First-principles data

ScInN2 (space group P4/mmm), (110) surface, 4.6 Å film by DFT-HSE06 => E_vac − E_VBM 4.14 eV
cubic K2SiF6 (space group Fm-3m), (110) surface, 11.4 Å film by HSE06@PBE => electron affinity χ 1.12 eV
Zr3GeO8 (space group I-42m, no. 121), neutral vacancy on the oxygen sublattice (VO) (4-fold site), 24-atom supercell by DFT-PBEsol => largest displacement of a host atom 0.306 angstrom
delta′-NbN (space group P6_3/mmc, no. 194), nitrogen-site phosphorus (PN), 1 of 18 replaced by MACE-MPA-0 (machine-learned potential) => ΔE_sub 3.16 eV
TiTa2NbAl12 (space group Pmmm, no. 47), neutral niobium-on-aluminum antisite defect (NbAl) (site 1 of 6), 32-atom supercell by DFT-PBE (remark: doubtful: the average over energy may be far from the value at the Fermi level itself, and can even change the other way) => density of states N(E) averaged over approximately EF ± 0.4 eV 0.303 states/eV per atom
clausthalite (PbSe), (110)-oriented surface, 11.0 Å slab by DFT-PBE => computed lowest direct band-gap energy E_dir 0.225 eV; vs experimental value: bulk PbSe (rocksalt, Fm-3m): smallest direct gap 0.29 eV (300 K, direct)
ScGaAlN3 (space group P3m1, no. 156), nitrogen-site sulfur (SN) (site 1 of 6), 5.56% S doping by PBE0 => computed largest Eg near the Fermi energy 3.458 eV, computed HOMO-LUMO energy gap ΔEHL 0.000 eV
SnMoS4 (space group P-6m2), Se substituting for S (next to 3 Mo), 1 in 16 by MS2 => computed largest Eg near the Fermi energy 0.256 eV, computed HOMO-LUMO energy gap ΔEHL 0.256 eV
ordered In0.5Ga1.5O3 (space group R3, no. 146) by DFT-PBEsol => static dielectric constant 15.0
ZrSeS2 (space group Pm, no. 6), nanosheet, 1L by DFT (LDA) (remark: doubtful: it includes the strain energy of another functional's geometry) => formation energy from the elements -1.27 eV per atom
SnO2, tin-site indium (InSn) in a sheet, 8.33% In doping by DFT-PBE => total spin magnetic moment of the cell 1 Bohr magnetons, highest spin magnetic moment among all atomic sites 0.082 Bohr magnetons
Ni (space group Fm-3m), (111) surface, 16.3 Å film by WC => net spin moment 0.65 μ_B/atom